Computed values

Gd₄O₄(BO₃)Cl (#14)
functional: r²SCAN
b-axis hole mass m_h,b: 2.6 mₑ
valence-band hole effective mass at an angle of 10° to the reciprocal axis c*: 12 mₑ

C4H16Cl2CuN4O8 (P-1)
functional: r²SCAN+rVV10
effective mass of holes in the [011̄] direction: 5.6 mₑ

La₂HfVN₅ (#36)
functional: r²SCAN
m_h* (∥ c): 0.89 mₑ
b-axis hole mass m_h,b: 1.1 mₑ
hole effective mass along [100]: 1.7 mₑ

Sr₂CaP₂ (#72)
functional: r²SCAN+rVV10
b-axis hole mass m_h,b: 0.41 mₑ
m_h* (∥ c): 0.58 mₑ
hole effective mass along [100]: 4.6 mₑ

C8H13NO6 (P21)
functional: r²SCAN+rVV10
b-axis hole mass m_h,b: 12 mₑ

Rb₅AgAs₂ (#194)
functional: r²SCAN+rVV10
in-plane (ab) hole effective mass: 2.1 mₑ
m_h* (∥ c): 2.4 mₑ

Rb₂LaCeS₄ (#10)
functional: r²SCAN+rVV10
b-axis hole mass m_h,b: 24 mₑ

Na₃La₂HoSe₆ (#12)
functional: r²SCAN+rVV10
effective mass of holes along c*: 0.78 mₑ
b-axis hole mass m_h,b: 1.9 mₑ
hole effective mass along [100]: 2.0 mₑ

RbCdSbF₆ (#143)
functional: r²SCAN
in-plane (ab) hole effective mass: 11 mₑ
m_h* (∥ c): 5.0 mₑ

SrCo₃O(PO₄)₃ (#11)
functional: r²SCAN+U
valence-band hole effective mass at an angle of 7° to the reciprocal axis c*: 23 mₑ
b-axis hole mass m_h,b: 25 mₑ

Na₂LiB₅P₂O₁₄ (#11)
functional: r²SCAN
b-axis hole mass m_h,b: 6.1 mₑ
m_h at 5° to [100]: 9.7 mₑ

InCm2SbO7 (Imma)
functional: r²SCAN
hole effective mass along [100]: 1.3 mₑ
b-axis hole mass m_h,b: 5.8 mₑ
m_h* (∥ c): 8.6 mₑ

SiTe (C2)
functional: r²SCAN+rVV10
b-axis hole mass m_h,b: 0.17 mₑ
hole effective mass m_h* at 4° to the [101̄] axis: 1.0 mₑ
hole effective mass m_h* at 12° to the [101] axis: 2.0 mₑ

Sr₅As₂P₆ (#12)
functional: r²SCAN+rVV10
m_h at 3° to [100]: 0.45 mₑ
b-axis hole mass m_h,b: 0.83 mₑ
valence-band hole effective mass at an angle of 3° to the reciprocal axis c*: 2.3 mₑ

KNiAsCl₆ (#149)
functional: r²SCAN+U+rVV10
in-plane (ab) hole effective mass: 13 mₑ
m_h* (∥ c): 8.3 mₑ

CsVO(PO₄) (#19)
functional: r²SCAN+U
b-axis hole mass m_h,b: 32 mₑ
m_h* (∥ c): 47 mₑ